In3Al3P3Sb2As in Amm2, #38 by r2SCAN -> ΔE vs. Pmm2 order -5.040 meV atom⁻¹
ordered InP0.25As0.75 in Fmm2, #42 by GFN1-xTB (tight binding) -> ΔE vs. Pmm2 order -1.814 meV atom⁻¹
NbW3S8 in Cmcm, #63 by LDA (remark: doubtful: it includes the strain energy of another functional's geometry) -> ΔE vs. Pmm2 order -4.945 meV atom⁻¹
BaSrTi2O6 in I4mm, #107 by rigid-ion Morse (force field) (remark: doubtful) -> ΔE vs. Pmm2 order 5.662 meV atom⁻¹
BaSrZr2O6 in Amm2, #38 by MS2 (remark: doubtful: it includes the strain energy of another functional's geometry) -> ΔE vs. Pmm2 order -3.621 meV atom⁻¹
AgCd2AlTe4 in P1, #1 by PBEsol -> ΔE vs. Pmm2 order -8.616 meV atom⁻¹
Sc2InGaN4 in Pmmm, #47 by PET-OMAD-S (machine-learned potential) -> ΔE vs. Pmm2 order 13.72 meV atom⁻¹
Sc2AlInN4 in Fmmm, #69 by PBE (remark: doubtful: it includes the strain energy of another functional's geometry) -> ΔE vs. Pmm2 order 8.161 meV atom⁻¹
ScBa2TaO6 in P4/mmm, #123, P4/mmm ordering, 33% unlike pairs by PBEsol -> ΔE vs. Pmm2 order 0.065 meV atom⁻¹
In4PAs2Sb in Amm2, #38 by vdW-DF-cx (remark: doubtful: it includes the strain energy of another functional's geometry) -> ΔE vs. Pmm2 order 10.38 meV atom⁻¹
CdZnSeTe in Ima2, #46 by PBE -> ΔE vs. Pmm2 order 1.806 meV atom⁻¹
InGaAsSb in Pm, #6 by HSE06 (remark: doubtful: it includes the strain energy of another functional's geometry) -> ΔE vs. Pmm2 order -0.566 meV atom⁻¹